Computed values

Formula; Symmetry; System; Theory; Remark; E_surf [J m⁻²]; measured
CuYOS; R3m; (11-20) surface, 11.4 Å film; r²SCAN; doubtful: it includes the strain energy of another functional's geometry; 0.97; -
baddeleyite-type TiO2; -; (001) face, 9.9 Å film; GGA-PBE; doubtful: it includes the strain energy of another functional's geometry; 0.58; TiO2 (rutile, P42/mnm): mean surface energy = 2.2 J/m² (anhydrous surface)
GaAlSe3; Cm; (010) face, 7.6 Å film; vdW-DF; doubtful: it includes the strain energy of another functional's geometry; 0.31; -
MoFe2B4; Immm; (001) surface, 12.5 Å film; GGA-PBEsol; -; 2.74; -
InGaO3; R-3; (0001) face, 14.1 Å film; SevenNet-l3i5 (machine-learned potential); -; 0.98; -
RbO; Immm; (100) face, 6.2 Å film; SevenNet-l3i5 (machine-learned potential); -; 0.38; -
InAl2As3; Imm2; (010) face, 6.2 Å film; PBEsol+D3(BJ); doubtful: it includes the strain energy of another functional's geometry; 1.06; -
MnP-type NiSi; Pnma; (100) surface, 7.8 Å film; vdW-DF-C09; doubtful: it includes the strain energy of another functional's geometry; 2.69; -
Ca2Au2Pb; P4/mbm; (100) face, 7.8 Å film; GGA-PBE; -; 0.92; -
tetragonal BaNi2As2; -; (100) face, 4.2 Å film; PET-OMat-S (machine-learned potential); -; 0.54; -
NbZrCN; P4/mmm; (110) face, 9.0 Å film; r²SCAN; doubtful: it includes the strain energy of another functional's geometry; 1.44; -
alpha-cristobalite-like CO2; -; (100) face, 6.0 Å film; r²SCAN; -; 0.21; -